Simulation summary

r2SCAN + Boltzmann transport with a constant relaxation time predicts that Pt5Se4 [P21/c] (r2SCAN structure, axes b < a < c) (remark: this method missed its lab check on Hall coefficients for a constant mean free path) has an ordinary Hall effect (OHE) coefficient averaged over orientations at 295 K (weak field, negative for electrons) of 1.25 ×10⁻¹⁰ m³/C.
r2SCAN+SOC + Boltzmann transport with a constant mean free path gives LaIr2Si2 [P4/nmm] (cell and coordinates from the r²SCAN meta-GGA) (remark: the same calculation in r2SCAN missed its lab check; so anisotropic that a polycrystal's value can lie far from the mean) an ordinary low-field Hall coefficient R_H for B ∥ a at 295 K (negative for electrons) of 2.06 ×10⁻¹⁰ m³/C, a low-field ordinary Hall coefficient R_H at 295 K for B ∥ c of 0.483 ×10⁻¹⁰ m³/C and an ordinary Hall effect (OHE) coefficient averaged over orientations at 295 K (weak field, negative for electrons) of 1.53 ×10⁻¹⁰ m³/C.
r2SCAN + Boltzmann transport with a constant mean free path predicts that GeNb3S6 [P6_3/mcm] (cell and coordinates from the r²SCAN meta-GGA) (remark: this method missed its lab check; so anisotropic that a polycrystal's value can lie far from the mean) has an ordinary low-field Hall coefficient R_H for B ∥ a at 295 K (negative for electrons) of 10.7 ×10⁻¹⁰ m³/C, a low-field ordinary Hall coefficient R_H at 295 K for B ∥ c of 14.7 ×10⁻¹⁰ m³/C and an ordinary Hall effect (OHE) coefficient averaged over orientations at 295 K (weak field, negative for electrons) of 12.0 ×10⁻¹⁰ m³/C.
HSE06 + Boltzmann transport with a constant mean free path predicts that alpha-WB [I4_1/amd] (cell and coordinates from the r²SCAN meta-GGA) (remark: the same calculation in r2SCAN missed its lab check) has an ordinary low-field Hall coefficient R_H for B ∥ a at 295 K (negative for electrons) of -1.15 ×10⁻¹⁰ m³/C, a low-field ordinary Hall coefficient R_H at 295 K for B ∥ c of -0.851 ×10⁻¹⁰ m³/C and an ordinary Hall effect (OHE) coefficient averaged over orientations at 295 K (weak field, negative for electrons) of -1.05 ×10⁻¹⁰ m³/C.
PBEsol + Boltzmann transport with electron-phonon scattering predicts that fcc ScH2 (remark: the same calculation in r2SCAN missed its lab check on Hall coefficients for a constant mean free path) has an ordinary Hall coefficient R_0 in the weak-field limit at 295 K (negative for electron-like carriers) of 1.19 ×10⁻¹⁰ m³/C and a lattice-scattering-limited Hall mobility at 295 K of 11 cm² V⁻¹ s⁻¹.
LAK + Boltzmann transport with a constant mean free path predicts that LuPt2B [P6222] (r2SCAN structure) (remark: the same calculation in r2SCAN missed its lab check; the mean Hall coefficient's sign depends on the scattering that is assumed) has an ordinary low-field Hall coefficient R_H for B ∥ a at 295 K (negative for electrons) of 24.5 ×10⁻¹⁰ m³/C, a low-field ordinary Hall coefficient R_H at 295 K for B ∥ c of 14.3 ×10⁻¹⁰ m³/C and an ordinary Hall effect (OHE) coefficient averaged over orientations at 295 K (weak field, negative for electrons) of 21.1 ×10⁻¹⁰ m³/C.
HSE06 + Boltzmann transport with a constant mean free path predicts that BaRh3Pb6 [Cmcm] (r2SCAN structure, axes c < a < b) (remark: the same calculation in r2SCAN missed its lab check; the mean Hall coefficient's sign depends on the scattering that is assumed; so anisotropic that a polycrystal's value can lie far from the mean) has an ordinary low-field Hall coefficient R_H for B ∥ a at 295 K (negative for electrons) of 0.321 ×10⁻¹⁰ m³/C, an ordinary Hall coefficient R_0 at 295 K in a weak field parallel to b (negative for electron-like carriers) of 2.94 ×10⁻¹⁰ m³/C, a low-field ordinary Hall coefficient R_H at 295 K for B ∥ c of 6.48 ×10⁻¹⁰ m³/C and an ordinary Hall effect (OHE) coefficient averaged over orientations at 295 K (weak field, negative for electrons) of 3.25 ×10⁻¹⁰ m³/C.
LAK + Boltzmann transport with a constant mean free path predicts that Zr5Sn3N [P6_3/mcm] (cell and coordinates from the r²SCAN meta-GGA) (remark: the same calculation in r2SCAN missed its lab check) has an ordinary low-field Hall coefficient R_H for B ∥ a at 295 K (negative for electrons) of 4.20 ×10⁻¹⁰ m³/C, a low-field ordinary Hall coefficient R_H at 295 K for B ∥ c of 12.1 ×10⁻¹⁰ m³/C and an ordinary Hall effect (OHE) coefficient averaged over orientations at 295 K (weak field, negative for electrons) of 6.85 ×10⁻¹⁰ m³/C.
LAK + Boltzmann transport with a constant mean free path gives ZrCu2P2 [P-3m1] (r2SCAN structure) (remark: the same calculation in r2SCAN missed its lab check; the mean Hall coefficient's sign depends on the scattering that is assumed) an ordinary low-field Hall coefficient R_H for B ∥ a at 295 K (negative for electrons) of -9.21 ×10⁻¹⁰ m³/C, a low-field ordinary Hall coefficient R_H at 295 K for B ∥ c of 13.2 ×10⁻¹⁰ m³/C and an ordinary Hall effect (OHE) coefficient averaged over orientations at 295 K (weak field, negative for electrons) of -1.73 ×10⁻¹⁰ m³/C.
PBEsol + Boltzmann transport with a constant mean free path gives Pt2Al [Pmma] (r2SCAN structure, axes b < c < a) (remark: the same calculation in r2SCAN missed its lab check; the mean Hall coefficient's sign depends on the scattering that is assumed) an ordinary low-field Hall coefficient R_H for B ∥ a at 295 K (negative for electrons) of -1.76 ×10⁻¹⁰ m³/C, an ordinary Hall coefficient R_0 at 295 K in a weak field parallel to b (negative for electron-like carriers) of -2.83 ×10⁻¹⁰ m³/C, a low-field ordinary Hall coefficient R_H at 295 K for B ∥ c of 15.2 ×10⁻¹⁰ m³/C and an ordinary Hall effect (OHE) coefficient averaged over orientations at 295 K (weak field, negative for electrons) of 3.53 ×10⁻¹⁰ m³/C.
r2SCAN+SOC + Boltzmann transport with a constant relaxation time gives MgZn2-type CaCd2 (cell and coordinates from the r²SCAN meta-GGA) (remark: the same calculation in r2SCAN missed its lab check on Hall coefficients for a constant mean free path) an ordinary low-field Hall coefficient R_H for B ∥ a at 295 K (negative for electrons) of 8.18 ×10⁻¹⁰ m³/C, a low-field ordinary Hall coefficient R_H at 295 K for B ∥ c of 2.85 ×10⁻¹⁰ m³/C and an ordinary Hall effect (OHE) coefficient averaged over orientations at 295 K (weak field, negative for electrons) of 6.40 ×10⁻¹⁰ m³/C.
PBEsol + Boltzmann transport with a constant mean free path predicts that HfIrSn [P-62m] (cell and coordinates from the r²SCAN meta-GGA) (remark: the same calculation in r2SCAN missed its lab check; so anisotropic that a polycrystal's value can lie far from the mean; numerically unsure, as it hardly conducts in one direction) has an ordinary low-field Hall coefficient R_H for B ∥ a at 295 K (negative for electrons) of 17.9 ×10⁻¹⁰ m³/C, a low-field ordinary Hall coefficient R_H at 295 K for B ∥ c of 61.2 ×10⁻¹⁰ m³/C and an ordinary Hall effect (OHE) coefficient averaged over orientations at 295 K (weak field, negative for electrons) of 32.3 ×10⁻¹⁰ m³/C.